DFT results

Σ51 (117)[1-10] symmetric tilt grain boundary in fcc Au
functional: r2SCAN
shortest Au–Au interatomic distance: 2.76 Å